B7N5P2 (I-4m2) by MACE-MPA-0 (machine-learned potential) (remark: doubtful: it relaxed to a cell whose proportions differ from the given one's by over 8%) → elastic constant C44 198.9 GPa, Poisson's ratio (Hill average) 0.253, Vickers hardness (empirical estimate) 26.08 GPa, longitudinal speed of sound in a polycrystal 12.49 km/s, transverse speed of sound in a polycrystal 7.181 km/s, elastic Debye temperature 1221 K
VMoC (P31m) by PET-OMat-S (machine-learned potential) → elastic constant C44 145.3 GPa, Poisson's ratio (Hill average) 0.292, longitudinal speed of sound in a polycrystal 7.615 km/s, transverse speed of sound in a polycrystal 4.128 km/s, elastic Debye temperature 603.0 K